DFT results

| compound | space group | method | n_max at 1550 nm |
|---|---|---|---|
| ordered Sn0.125Ge0.875B3 | Cm | r2SCAN with the gap of HSE06, with independent particles | 3.44 |
| Ag2Zn2GeSiTe6 | P1 | r2SCAN with the gap of HSE06, with independent particles | 3.38 |
| Ge2W2Mo3N4Te6S2 | P3 | r2SCAN with the gap of HSE06, with independent particles | 3.60 |
| alpha-B | R-3m | r2SCAN with the gap of HSE06, with independent particles | 3.09 |